{"compound": "ZrSnSSe3", "space_group": "P3m1", "system": "-1% biaxial strain in the (0001) plane", "method": "PBE+D3(BJ)", "strain energy Es [meV/atom]": 2.169, "average in-plane normal stress (+ tensile, − compressive) [GPa]": -1.416}
{"compound": "ordered CdS0.5Te0.5", "space_group": "R3m", "system": "ε_[1-100] = +3%, uniaxial", "method": "PBEsol", "lattice parameter along the a axis [angstrom]": 4.438, "lattice constant c [angstrom]": 42.49, "calculated density [g/cm³]": 5.405, "nearest-neighbor distance averaged over all atoms [angstrom]": 2.626, "distance from cadmium to the closest atom in its first coordination shell [angstrom]": 2.519, "largest Cd–ligand distance in the first coordination shell [angstrom]": 2.812}
{"compound": "LaCu3Pt2", "space_group": "P6/mmm", "system": "ε_[1-100] = -0.8%, uniaxial", "method": "vdW-DF2", "electronic DOS in a window of about ±0.2 eV centered on the Fermi energy [states/eV per atom]": 0.263}
{"compound": "Fe3Co3Cd2C2", "space_group": "P4mm", "method": "WC", "magnetic moment [μB per atom]": 0.54}
{"compound": "ZrSi2O6", "space_group": "C222", "system": "biaxially strained by -3% in the (100) plane", "method": "PBEsol", "lattice parameter along the a axis [angstrom]": 5.341, "b [angstrom]": 9.622, "lattice constant c [angstrom]": 5.831, "calculated density [g/cm³]": 2.698, "nearest-neighbor distance averaged over all atoms [angstrom]": 1.652, "distance from silicon to the closest atom in its first coordination shell [angstrom]": 1.616}
{"compound": "ordered Ta0.8Nb0.2N", "space_group": "P-6m2", "method": "PET-OMat-S (machine-learned potential)", "volume per atom [A^3/atom]": 11.0}
{"compound": "ordered Ge0.75Sn0.25", "space_group": "P-4m2", "system": "ε_[110] = +1.2%, uniaxial", "method": "PET-OMAD-S (machine-learned potential)", "strain energy Es [meV/atom]": 0.627, "longitudinal stress in uniaxial tension (+) or compression (−) [GPa]": 0.672}
{"compound": "WNbSe4", "space_group": "P-6m2", "method": "PBE+D3(BJ)", "volume per atom [A^3/atom]": 20.4}
{"compound": "WMo2Si6", "space_group": "C222", "system": "ε_[001] = -2.4%, uniaxial", "method": "PET-OMAD-S+D3(BJ) (machine-learned potential)", "volume per atom [A^3/atom]": 12.7}
{"compound": "K2Fe4O7", "space_group": "P-31m", "method": "PBE+U", "volume per atom [A^3/atom]": 12.8}
{"compound": "MnFe2Ni3", "space_group": "P2/m", "system": "-2.25% biaxial strain in the (001) plane, other dimensions held", "method": "MEAM (force field)", "strain energy Es [meV/atom]": 15.88, "average in-plane normal stress (+ tensile, − compressive) [GPa]": -10.41}
{"compound": "SrCaSn2O6", "space_group": "P4/mmm", "method": "r2SCAN", "average electron effective mass [mₑ]": 0.24}
{"compound": "TiGeSi2N4O2", "space_group": "P1", "system": "ε_[010] = +1%, uniaxial", "method": "PBEsol", "volume per atom [A^3/atom]": 13.7}
{"compound": "SnCdO2", "space_group": "P4mm", "method": "PBE0+D3(BJ)", "calculated band-gap energy [eV]": 1.81}
{"compound": "Sc4YAlN6", "space_group": "C2", "method": "PBEsol", "remark": "doubtful: it includes the strain energy of another functional's geometry", "formation energy [eV/atom]": -1.82}
{"compound": "KLaRu2O6", "space_group": "I-42m", "system": "biaxially strained by +1.5% in the (001) plane", "method": "PBEsol", "electronic DOS in a window of about ±0.2 eV centered on the Fermi energy [states/eV per atom]": 0.773, "spin polarization ratio near the Fermi energy [%]": -14.74, "maximum site-projected spin moment [Bohr magnetons]": 0.266}
{"compound": "Ag2PbGeTe4", "space_group": "Ama2", "method": "r2SCAN", "volume per atom [A^3/atom]": 31.7}
{"compound": "LiMgPtSn", "space_group": "F-43m", "method": "r2SCAN", "remark": "without LO-TO splitting", "top zone-centre optical mode [cm-1]": 344}
{"compound": "TaNbN2", "space_group": "P-6m2", "system": "-1.5% biaxial strain in the (0001) plane", "method": "r2SCAN", "electronic DOS in a window of about ±0.2 eV centered on the Fermi energy [states/eV per atom]": 0.157, "⟨vF⟩ [10⁵ m/s]": 4.357}
{"compound": "InGa2P3", "space_group": "R3", "system": "P = 1.5 GPa", "method": "PBE", "mh* (harmonic average over directions) [mₑ]": 0.217}
{"compound": "Hf2Cr3Ir", "space_group": "P63/mmc", "method": "PBE", "maximum site-projected spin moment [Bohr magnetons]": 0.000}
{"compound": "WPI", "space_group": "P-6m2", "method": "rSCAN", "calculated band-gap energy [eV]": 0.00}
{"compound": "Y2InAlN4", "space_group": "P2/m", "method": "PBEsol", "remark": "doubtful", "average electron effective mass [mₑ]": 0.41}
{"compound": "Hf3SiNb2N6", "space_group": "P-3m1", "method": "r2SCAN", "electronic DOS in a window of about ±0.4 eV centered on the Fermi energy [states/eV per atom]": 0.305}